NbW7 in P4/mmm (external pressure of 12 GPa) was studied in GGA-PBEsol, where its density of states within about 0.2 eV of the Fermi level equals 0.370 states/eV per atom.
Co9CuFe2 in P4/mmm was studied in PET-OMat-S (machine-learned potential), where its shear modulus (Hill average) equals 75.21 GPa, its Young's modulus (Hill average) equals 198.6 GPa, its elastic constant C11 equals 237.2 GPa, its elastic constant C12 equals 162.0 GPa, its elastic constant C13 equals 155.6 GPa and its elastic constant C33 equals 237.0 GPa.
Within r²SCAN, SeTi2 in P63/mmc (in the Hf2Se lattice) is found to have an elastic constant C33 of 151.8 GPa, an elastic constant C44 of 48.74 GPa, a Poisson's ratio (Hill average) of 0.160, a longitudinal speed of sound in a polycrystal of 4.893 km/s, a transverse speed of sound in a polycrystal of 3.114 km/s and an elastic Debye temperature of 370.1 K.
GePdTi in Pnma (-1% (100) biaxial strain) was studied in r²SCAN, where its longest distance from Ge to its first shell of neighbours equals 2.790 Å and its strain normal to the (100) plane equals 1.019 %.
Within GGA-PBEsol, S3SiSr in Pm-3m is found to have a formation energy of -0.98 eV per atom.
Within PBEsol+SOC, CrCu2GaO4 in P-3m1 (magnetic ordering: UUD) is found to have a largest spin moment on one atom of 2.747 μB, a largest orbital moment on one atom, in size of 0.030 μB and an energy relative to the parallel start of -29.17 meV per Cr atom.
Hf2Pt2S10V in P-3m1 was studied in r²SCAN+D3(BJ), where its magnetic moment equals 0.07 μB per atom.
HfNbO6Pb2 in I4mm was studied in r²SCAN+rVV10, where its density of states within about 0.2 eV of the Fermi level equals 0.430 states/eV per atom.